{"formula": "YMgZr2N", "sg": "P4/mmm", "xc": "r2SCAN", "abs. cross section per particle volume (small sphere in water, 400–700 nm) [μm²/μm³]": 16, "abs. cross section per particle volume (small sphere in water, 700–1350 nm) [μm²/μm³]": 6.5}
{"formula": "LaMgRh2Ga2", "sg": "P-3m1", "xc": "r2SCAN", "abs. cross section per particle volume (small sphere in water, 400–700 nm) [μm²/μm³]": 22, "abs. cross section per particle volume (small sphere in water, 700–1350 nm) [μm²/μm³]": 5.3}
{"formula": "Sc6Ga2CO", "sg": "Fm-3m", "xc": "r2SCAN", "abs. cross section per particle volume (small sphere in water, 400–700 nm) [μm²/μm³]": 13, "abs. cross section per particle volume (small sphere in water, 700–1350 nm) [μm²/μm³]": 3.1}
{"formula": "ScIrGa4", "sg": "Cmcm", "xc": "r2SCAN", "abs. cross section per particle volume (small sphere in water, 400–700 nm) [μm²/μm³]": 12, "abs. cross section per particle volume (small sphere in water, 700–1350 nm) [μm²/μm³]": 4.3}
{"formula": "LaIrPtGa5", "sg": "Imm2", "xc": "r2SCAN", "abs. cross section per particle volume (small sphere in water, 400–700 nm) [μm²/μm³]": 16, "abs. cross section per particle volume (small sphere in water, 700–1350 nm) [μm²/μm³]": 5.2}
{"formula": "ZrTi3N", "sg": "Pm-3m", "xc": "r2SCAN", "abs. cross section per particle volume (small sphere in water, 400–700 nm) [μm²/μm³]": 12, "abs. cross section per particle volume (small sphere in water, 700–1350 nm) [μm²/μm³]": 5.2}
{"formula": "ZnNb2Se4", "sg": "C2/m", "xc": "r2SCAN", "abs. cross section per particle volume (small sphere in water, 400–700 nm) [μm²/μm³]": 6.5, "abs. cross section per particle volume (small sphere in water, 700–1350 nm) [μm²/μm³]": 4.4}
{"formula": "Mg2Au9Zn", "sg": "P4/mmm", "xc": "r2SCAN", "abs. cross section per particle volume (small sphere in water, 400–700 nm) [μm²/μm³]": 25, "abs. cross section per particle volume (small sphere in water, 700–1350 nm) [μm²/μm³]": 1.4}